Calculated properties

| crystal | space group | system | theory | remark | surface energy per unit area [J/m2] |
|---|---|---|---|---|---|
| tetragonal Li2Zn2GaAlAs4 | I-42m, tetragonal | (001) facet | r2SCAN | - | 0.84 |
| tetragonal Ta3NbW2Re4 intermetallic | I4/mmm, tetragonal | (116) facet | r2SCAN | - | 3.74 |
| orthorhombic magnesium cadmium sulfide (Mg3CdS4) | Cmmm, orthorhombic | (021) facet | r²SCAN+rVV10 | - | 0.59 |
| monoclinic AgCd3Pd(PO4)3 | C2/c, monoclinic | (110) facet | r²SCAN+rVV10 | - | 0.85 |
| (C3AsN3BrF7)(C3AsN3F8)3 | P1 | (101) surface | r²SCAN+rVV10 | - | 0.11 |
| hexagonal ZrTaPd6 intermetallic | P63/mmc, hexagonal | (10-10) facet | r2SCAN | - | 1.86 |
| orthorhombic radium lanthanum oxide (RaLa2O4) | Pnma, orthorhombic | (201) facet | r2SCAN | - | 0.83 |
| trigonal B2As3S2 | P3, trigonal | (0001) facet | r²SCAN+rVV10 | - | 0.12 |
| hexagonal magnesium platinum boride (Mg3Pt5B) | P63/mcm, hexagonal | (20-21) facet | r2SCAN | - | 1.13 |
| orthorhombic cadmium thorium selenide (CdThSe3) | Cmcm, orthorhombic | (011) facet | r²SCAN+rVV10 | - | 0.70 |
| hexagonal nickel gallium antimonide (Ni3GaSb) | P-6m2, hexagonal | (10-12) facet, no spin | r2SCAN | - | 1.57 |
| monoclinic K4P2O6·4H2O | Cc, monoclinic | (011) facet | r2SCAN | - | 0.41 |
| monoclinic potassium palladium niobium oxide (KPdNb7O19) | Pc, monoclinic | (010) facet | r2SCAN | - | 0.95 |
| orthorhombic Tl2C2O4 | Pbam, orthorhombic | (011) facet | r²SCAN+rVV10 | - | 0.27 |
| Cu4Al3 | Cmcm | (110) surface | r2SCAN | - | 1.32 |
| monoclinic Be2SnSiAs4 | Pc, monoclinic | (010) facet | r2SCAN | - | 0.81 |
| rhombohedral ThB2C | R-3m, rhombohedral | (01-15) facet | r2SCAN | - | 1.96 |
| rhombohedral titanium vanadium oxide (TiVO3) | R3c, rhombohedral | (01-12) facet | r2SCAN | may be polar | 1.48 |
| Cr2Si | I4/mcm | (310) surface | r2SCAN | - | 2.14 |
| triclinic nickel chromium oxide (Ni8Cr2O11) | P-1, triclinic | (-111) facet | r²SCAN+U | - | 1.60 |
| rhombohedral platinum selenide (Pt2Se3) | R-3m, rhombohedral | (0001) facet | r²SCAN+rVV10 | - | 0.22 |
| rhombohedral bismuth gold oxide (BiAu3O6) | R3m, rhombohedral | (01-15) facet | r2SCAN | may be polar | 0.40 |
| tetragonal SrCuAl3 intermetallic | I4mm, tetragonal | (100) facet | r2SCAN | - | 1.09 |
| monoclinic P2O3 | P21, monoclinic | (001) facet | r²SCAN+rVV10 | - | 0.11 |